Within PBEsol on r2SCAN+rVV10 geometries, a slab model of the tetragonal HfO2 (100) surface (P42/nmc, free-standing, 8 cation layers) (H2O adsorbed on both surfaces at 5 per 37 Å² each, indexed to lattice parameters 3.6, 3.6 and 5.2 Å) (remark: not checked against measurements; it may have no barrier to the lower form; only metastable) is found to have an energy relative to the bulk monoclinic (P21/c) phase and free H2O at 0 K of -130.5 meV per cation. a free-standing (100) film of 2 cation layers cut from polar orthorhombic (Pca21) ZrO2 (polar axis c, with 2 H2O taken up on each face per 26 Å² cell) was studied in r2SCAN+rVV10 (remark: not checked against measurements), where its energy relative to the bulk monoclinic (P21/c) phase and free H2O at 0 K equals -43.9 meV per cation and its energy of the crystal that it was cut from relative to the bulk monoclinic (P21/c) phase equals 34.8 meV per cation. Within r2SCAN+rVV10, an unsupported 6-cation-layer Hf0.5Zr0.5O2 (100) slab cleaved from the monoclinic P21/c phase (Hf planes alternating with Zr planes, H2O coverage: 1 per 27 Å² cell on each face) (remark: not checked against measurements) is found to have an energy relative to the bulk monoclinic (P21/c) phase and free H2O at 0 K of 259.6 meV per cation.